DFT results

r2SCAN+SOC run on TiBi₂O₅ [No. 62], electrons finished: maximum S²σ/τ at 300 K = 9.1 ×10¹⁰ W/(m K² s), maximum S²σ/τ at 600 K = 15 ×10¹⁰ W/(m K² s), maximum S²σ/τ at 900 K = 17 ×10¹⁰ W/(m K² s)
r2SCAN+SOC run on monoclinic barium magnesium disilicate, electrons finished: maximum S²σ/τ at 300 K = 2.8 ×10¹⁰ W/(m K² s), maximum S²σ/τ at 600 K = 7.4 ×10¹⁰ W/(m K² s), maximum S²σ/τ at 900 K = 12 ×10¹⁰ W/(m K² s)
r2SCAN+SOC run on Cu2GaAlTe4 [I-4], holes (remark: The undoped crystal's own electrons and holes change the coefficient by 10 μV/K or more up to 10¹⁸ per cm³ at 900 K, and the second set's often at heavier doping and lower temperature too. Those values hang on the gap, and on giving electrons and holes the same relaxation time. r2SCAN usually makes a gap too narrow. HSE06 gives these bands a gap of 1.39 eV) finished: maximum S²σ/τ at 300 K = 5.5 ×10¹⁰ W/(m K² s), maximum S²σ/τ at 600 K = 20 ×10¹⁰ W/(m K² s), maximum S²σ/τ at 900 K = 40 ×10¹⁰ W/(m K² s)
HSE06+SOC run on thortveitite-type magnesium pyroarsenate, electrons finished: maximum S²σ/τ at 300 K = 2.6 ×10¹⁰ W/(m K² s), maximum S²σ/τ at 600 K = 7.4 ×10¹⁰ W/(m K² s), maximum S²σ/τ at 900 K = 13 ×10¹⁰ W/(m K² s)